DFT results

## CdZnIn$_4$O$_8$ (F$\bar{4}$3m), 20 GPa
WC results
remark: doubtful
directional harmonic mean hole mass ⟨1/m$_h$*⟩⁻¹: 1.627 m0

## 8H-zinc monosulfide (P6$_3$mc), (0001) in-plane biaxial strain of +2%, no out-of-plane cell relaxation
GGA-PBEsol results
directional harmonic mean hole mass ⟨1/m$_h$*⟩⁻¹: 0.358 m0
energy difference ΔE with respect to the unstrained lattice: 8.019 meV atom⁻¹
avg. in-plane stress (+ = tension): 3.454 GPa
experimental value: unstrained ZnS (phase not stated): hole mass = 0.58 m_e (300 K, zincblende and wurtzite not distinguished)

## MgP$_2$SnS$_6$, two-dimensional (2D) nanosheet, -1.6% in-plane biaxial strain
r²SCAN results
directional harmonic mean hole mass ⟨1/m$_h$*⟩⁻¹: 0.846 m0
energy difference ΔE with respect to the unstrained lattice: 4.567 meV atom⁻¹
avg. in-plane σ$_{2D}$ (tension > 0): -1.281 N/m

## Ca$_3$Mn$_2$O$_8$ (R$\bar{3}$m)
r²SCAN results
directional harmonic mean hole mass ⟨1/m$_h$*⟩⁻¹: 2.094 m0
maximum local spin moment: 1.678 Bohr magnetons

## rock-salt SrS (Fm-3m), at 6 GPa
GGA-PBEsol results
directional harmonic mean hole mass ⟨1/m$_h$*⟩⁻¹: 0.470 m0

## ordered CdS$_{0.6}$Se$_{0.4}$ (R3m), +2% equibiaxial strain in (0001)
LDA results
directional harmonic mean hole mass ⟨1/m$_h$*⟩⁻¹: 0.172 m0
energy difference ΔE with respect to the unstrained lattice: 6.217 meV atom⁻¹
avg. in-plane stress (+ = tension): 1.925 GPa

## ZnSnO$_2$ (P4mm)
LDA+U results
remark: doubtful
directional harmonic mean hole mass ⟨1/m$_h$*⟩⁻¹: 1.454 m0

## GaAl5P6 (Cm), +3% biaxial strain in the (100) plane, other dimensions held
GGA-PBEsol results
directional harmonic mean hole mass ⟨1/m$_h$*⟩⁻¹: 0.312 m0
energy difference ΔE with respect to the unstrained lattice: 20.71 meV atom⁻¹
avg. in-plane stress (+ = tension): 5.150 GPa

## ScIn$_2$GaN$_4$ (Cm)
GLLB-SC results
remark: doubtful
directional harmonic mean hole mass ⟨1/m$_h$*⟩⁻¹: 1.391 m0

## SnSi$_5$C$_6$ (P3m1)
GFN1-xTB (tight binding) results
directional harmonic mean hole mass ⟨1/m$_h$*⟩⁻¹: 1.555 m0

## GeHfO$_2$S (P4/mmm)
GGA-PBEsol results
remark: doubtful
directional harmonic mean hole mass ⟨1/m$_h$*⟩⁻¹: 1.808 m0

## HfWO$_5$ (Pmn2$_1$), -1.5% axial strain along [100] at fixed cross-section
RPBE results
remark: doubtful
directional harmonic mean hole mass ⟨1/m$_h$*⟩⁻¹: 1.566 m0

## VCoSi (F-43m)
GGA-PBEsol results
directional harmonic mean hole mass ⟨1/m$_h$*⟩⁻¹: 0.668 m0

## Pb$_2$HfTiO$_6$ (Pmm2)
LAK results
remark: doubtful
directional harmonic mean hole mass ⟨1/m$_h$*⟩⁻¹: 0.594 m0

## Al$_3$AsSb$_2$ (P3m1), -2% equibiaxial strain in (10$\bar{1}$0)
PBE+D3 results
directional harmonic mean hole mass ⟨1/m$_h$*⟩⁻¹: 0.194 m0

## WSSe (P$\bar{3}$m1), +1% strain applied along the [11$\bar{2}$0] axis
GFN1-xTB (tight binding) results
directional harmonic mean hole mass ⟨1/m$_h$*⟩⁻¹: 0.708 m0
energy difference ΔE with respect to the unstrained lattice: 1.009 meV atom⁻¹
stress along the uniaxial loading direction (positive for tension): 1.777 GPa